Simulation summary

## Mn2Fe5In (I4/mmm)
PBEsol results
shear modulus (Hill average): 60.89 GPa
Young's modulus (Hill average): 164.1 GPa
elastic constant C11: 277.8 GPa
elastic constant C12: 76.08 GPa
elastic constant C13: 182.0 GPa
elastic constant C33: 214.3 GPa